At the ωB97M-V//ωB97X-D3(BJ) level, gaseous TaCl2(OH) (name: dichloro(hydroxo)tantalum) (remark: not checked against measurements; spin-contaminated) shows a VDE of the rearranged anion of 1.34 eV.
At the ωB97M-V//ωB97X-D3(BJ) level, gaseous Ru(CO)3(NCMe) (name: (acetonitrile)tricarbonylruthenium) (remark: not checked against measurements) shows a VDE of the rearranged anion of 1.81 eV.
According to r2SCAN-D4//ωB97X-D3(BJ), gaseous CuCp(NCMe) (name: (acetonitrile)(cyclopentadienyl)copper) (remark: not checked against measurements) has a VDE of the rearranged anion of 2.22 eV.
According to ωB97M-V//ωB97X-D3(BJ), gaseous PtHMe(cod) (name: (1,5-cyclooctadiene)hydrido(methyl)platinum) (remark: not checked against measurements; the ion is at best metastable) has a vertical photodetachment energy of the anion of 0.20 eV.
According to B2GP-PLYP-D3(BJ)//ωB97X-D3(BJ), gaseous Cu(nacnac)(OH2) (name: aqua(N,N'-dimethyl-2,4-pentanediiminato)copper) (remark: not checked against measurements; the ion is at best metastable) has an anion vertical detachment energy (anion consists of loosely bound fragments) of 0.37 eV.
According to r2SCAN-D4//ωB97X-D3(BJ), gaseous ZrF4(NCMe) (name: (acetonitrile)tetrafluorozirconium) (remark: not checked against measurements) has a VDE of the rearranged anion of 3.11 eV.
According to r2SCAN-D4//ωB97X-D3(BJ), gaseous IrF2 (name: iridium difluoride) (remark: not checked against measurements; includes a large, rough spin-orbit shift; this method's vertical and adiabatic electronic energies are in an impossible order, so at least one is poor) has a vertical photodetachment energy of the anion of 2.57 eV.
According to r2SCAN-D4//ωB97X-D3(BJ), gaseous Ni(CO)3(PMe3) (name: tricarbonyl(trimethylphosphine)nickel) (remark: not checked against measurements; the ion is at best metastable) has an anion vertical detachment energy (anion consists of loosely bound fragments) of 1.64 eV.
At the B2GP-PLYP-D3(BJ)//ωB97X-D3(BJ) level, gaseous Co(OAc)3 (name: tris(acetato)cobalt) (remark: not checked against measurements; not a one-electron transition, so may not be a spectrum's first strong band) shows a vertical photodetachment energy of the anion of 4.62 eV.